| compound | symmetry | case | method | remark | result |
|---|---|---|---|---|---|
| polar orthorhombic (Pca21) Hf0.5Zr0.5O2 with Al on 6.25% of the cation sites and Cl on 3.12% of the anion sites | - | stress-free, one quasi-random Hf15Zr15Al2O62Cl2 cell | r2SCAN+rVV10 | - | ECN of O 3.2; average bond length lav of O 2.115 Å; ECN of Cl 2.7; average bond length lav of Cl 2.395 Å |
| Si3H8* → SiH3SiH2SiH2* + H* on the Si-terminated CoSi2(111) surface with 0.7 iPr-DAD/nm² preadsorbed | - | 1.49 nm² cell, iPr-dad: 1,4-diisopropyl-1,4-diazabutadiene | harmonic transition-state theory on rev-vdW-DF2 | this method missed its lab check on clean surfaces' barriers | 200 °C forward rate constant, log10(k/s⁻¹) 7.8; 300 °C forward rate constant, log10(k/s⁻¹) 8.6; 400 °C forward rate constant, log10(k/s⁻¹) 9.2; log₁₀ of the reaction probability per gas-surface collision at 300 °C, without blocking by the layer -2.3 |
| single palladium atom substituted into the molybdenum lattice 3.0 Å beneath the (100) face | - | - | BEEF-vdW on rescaled rev-vdW-DF2 geometries | the same calculation in rev-vdW-DF2 missed its lab check on pure metals | ΔE_sub (Pd from Pd(s), Mo to Mo(s)) 1.00 eV; segregation energy relative to the equivalent site 4.6 Å below the surface (negative if this site is favored) 0.11 eV |
| reaction Zr(CH3)I3* + H* → ZrI3* + CH4* on Al-terminated D023-ZrAl3(110) | - | - | r2SCAN+rVV10//rev-vdW-DF2 | this method puts whole depositions too far uphill | ΔEr (each adsorbed species calculated separately) 0.28 eV |
| amorphous ternary oxide containing indium and zinc in a mole ratio of 2 to 1 | - | Zn atom (bonded to 4 O; 2.42 Å from the defect) at an O vacancy holding two H (charge +2; as one H on metal and a hydroxyl; the missing O was bonded to 4 In; nearest metals In at 1.9 Å, In at 2.4 Å, In at 2.5 Å, In at 2.9 Å and Zn at 3.5 Å) | DFT-r2SCAN | such values missed their lab check; a learned potential made the glass | ⁶⁷Zn quadrupolar coupling constant C_Q 18.1 MHz; quadrupolar asymmetry parameter ηQ 0.86 |
| rocksalt-structured ZnO with 4.17% of its cation sites taken by Na and 4.17% by B | - | stress-free, one quasi-random Zn44Na2B2O48 cell | r2SCAN+rVV10 | - | ECN of O 5.1; average bond length lav of O 2.023 Å |
| aluminium nitride (AlN) | - | Be-for-Al substitution neighboring a Sc-for-Al substitution, charge +1, spin 1, about C1 symmetry, nucleus: Al with 4 N at 1.87 to 1.89 Å, 1.89 Å from the atom with the most spin | DFT-HSE06 | - | e²qQ/h of ²⁷Al 4.75 MHz; electric field gradient asymmetry parameter 0.26; Voronoi atomic spin population ρ -0.002 electrons; net s-electron spin within the atom's projector augmented-wave sphere -0.003 electrons; p-projected spin magnetization within the atom's PAW sphere -0.005 electrons; atomic d spin population ρd (PAW sphere) 0.004 electrons |
| rutile TiO2 | P42/mnm | W on Ti's site, charge 0, spin 1, about Cs symmetry, nucleus: W with 6 O at 1.87 to 1.99 Å, part of the defect, 3.61 Å from the atom with the most spin | PBEsol on HSE06 geometries | transition-metal guests' couplings missed their lab check; much of the isotropic part may be the PAW potential's error; the PAW potential made test molecules' isotropic parts too large; the orbital term is left out, and may be large; the isotropic part lacks core polarization | ¹⁸³W isotropic hyperfine coupling constant -4.92 MHz |
| interstitial H in amorphous Ga-Sn oxide (Ga:Sn = 1:1) | - | mean over sites | r2SCAN + transition-state theory | a learned potential made the glass; not checked against measurements; in r2SCAN it would probably ionise first at some sites | log10 of the jump rate in Hz at 100 °C, lowest-barrier H hop between metal neighbours, charge state -1 -2.1; log10 of the jump rate in Hz at 250 °C, lowest-barrier H hop between metal neighbours, charge state -1 2.1; log10 of the jump rate in Hz at 400 °C, lowest-barrier H hop between metal neighbours, charge state -1 4.5 |
| WOF4* dissociation into WOF3* and F* on the Si-terminated (112) surface of tetragonal WSi2 with 12.1 preadsorbed O atoms per nm² | - | 1.24 nm² cell | rev-vdW-DF2 | this method missed its lab check on clean surfaces' barriers; the surface itself rearranges; an adsorbed state may be short-lived; it may split as it lands; the barrier may be too high, as the path starts above the reactants' lowest state; the layer rearranges into a higher form than its reference, and a lower one may exist; may include a further rebuilding of the surface; DFT didn't follow the whole path; an earlier saddle may be higher | activation energy from the adsorbed reactant 1.05 eV |
| amorphous ternary oxide containing gallium and zinc in a mole ratio of 1 to 2 | - | Ga atom (bonded to 4 O; 3.78 Å from the defect) at an O vacancy holding one H (charge -1; as H on metal; the missing O was bonded to 3 Ga; nearest metals Ga at 1.5 Å, Ga at 1.9 Å, Ga at 2.0 Å, Zn at 2.5 Å and Zn at 3.4 Å) | LAK on r2SCAN geometries | such values missed their lab check; a learned potential made the glass; it may ionize in a larger cell; metals trap two of the electrons, and in HSE06 such forms are almost never as stable as charge +1 | NQCC C_Q for Ga-71 -18.9 MHz |
| clean (111) surface of rhodium | - | surface Rh atom (bonded to 9 Rh, and to C and 2 Co of the adsorbate; 0.1 Å above the adsorbate-free surface's top heavy atom) beside intact adsorbed dicobalt hexacarbonyl tert-butylacetylene, coverage 1.01 per nm² | PBEsol ΔSCF on r2SCAN+rVV10 geometries | its lab check passed, but had no case like this; partly dissociated, with a bond stretched by over 18%; at best metastable, as a reacted form is lower | Rh 3d5/2 binding energy (referenced to the Fermi level, calibrated to one measured line) 307.25 eV; Rh 3d5/2 BE shift from the substrate signal 0.03 eV |